Simulation summary

a free-standing (001) film of 6 cation layers cut from tetragonal (P42/nmc) ZrO2, indexed on a 3.6 × 3.6 × 5.2 Å cell, with 1 × (O replaced by NH) on each face per 26 Å² cell by one-shot HSE06 on r2SCAN+rVV10 orbitals and geometries (remark: not checked against measurements) -> specific surface energy (mean of both faces, relative to the crystal and free NH3 and H2O at 0 K) 1.92 J/m2, total energy referenced to the monoclinic (P21/c) bulk crystal and isolated NH$_{3}$ and H$_{2}$O at T = 0 K 612.0 meV per cation, relative energy of the parent bulk polymorph, referenced to bulk monoclinic P21/c 96.6 meV per cation, reaction energy relative to the bare film per O replaced by NH, with NH$_{3}$ consumed and H$_{2}$O released (negative if favorable) 1.045 eV
a free-standing (001) film of 6 cation layers cut from monoclinic (P21/c) HfO2, 1×2 cell, bare by r2SCAN+rVV10 (remark: not checked against measurements) -> specific surface energy (mean of both faces) 1.96 J/m2, ΔE vs. bulk monoclinic (P21/c) 536.1 meV per cation, magnitude of the vacuum potential step across the slab 0.00 eV
a free-standing (101) film of 8 cation layers cut from polar orthorhombic (Pca21) Hf0.5Zr0.5O2, polar axis c, Hf and Zr in alternate planes, with 3 H2O taken up on each face and 1 × (H⁺ taken off on the positive face and H⁺ added on the negative face) per 37 Å² cell by r2SCAN on r2SCAN+rVV10 geometries (remark: not checked against measurements) -> specific surface energy (mean of both faces, relative to the crystal and free H2O at 0 K) -0.15 J/m2, E − E$_{ref}$ (ref.: bulk monoclinic P21/c with isolated H$_{2}$O at 0 K) 12.2 meV per cation, relative energy of the parent bulk polymorph, referenced to bulk monoclinic P21/c 54.6 meV per cation, change in total energy per cell when the adsorbate-free film takes up H$_{2}$O (negative if stabilizing) -9.641 eV
freestanding ZnO thin film with (11$\bar{2}$0) orientation and 10 cation layers derived from the wurtzite structure (P63mc), under -2% biaxial strain, clean surfaces by PBEsol in Quantum ESPRESSO on r2SCAN+rVV10 geometries (remark: not checked against measurements) -> specific surface energy (mean of both faces, relative to the equally strained crystal) 1.12 J/m2
free-standing β-Ga$_{2}$O$_{3}$ (001) slab (C2/m phase) with 6 cation layers, indexed on a 12.2 × 3.0 × 5.8 Å cell, 2×1 cell, with 1 × (O replaced by 2 Cl) on each face per 37 Å² cell by one-shot HSE06 on r2SCAN+rVV10 orbitals and geometries (remark: not checked against measurements) -> specific surface energy (mean of both faces, relative to the crystal and free HCl and H2O at 0 K) 0.72 J/m2, energy relative to the bulk β (C2/m) phase and free HCl and H2O at 0 K 139.5 meV per cation, reaction energy relative to the bare film per O replaced by 2 Cl, consuming HCl and releasing H$_{2}$O (negative if favorable) -1.691 eV, Δ(E$_{vac}$ − E$_{VBM}$) relative to the bare film (bulk VBM, mean of the two faces) -1.78 eV
free-standing brookite TiO$_{2}$ nanosheet with (010) faces and 3 cation layers, Miller indices referred to a 9.2 × 5.4 × 5.1 Å cell, clean surface by r2SCAN on r2SCAN+rVV10 geometries (remark: not checked against measurements) -> specific surface energy (mean of both faces) 1.03 J/m2, magnitude of the vacuum potential step across the slab 0.00 eV
CuAl intermetallic [C2/m, No. 12], (110) surface, outer planes as cut: Cu/Al/Al/Al at depths of 0.0/0.5/0.9/1.4 Å, axes: 12.1 × 4.1 × 6.9 Å by r2SCAN+rVV10//rev-vdW-DF2 (remark: not checked against measurements) -> specific surface energy (at mid-range chemical potentials) 1.98 J/m2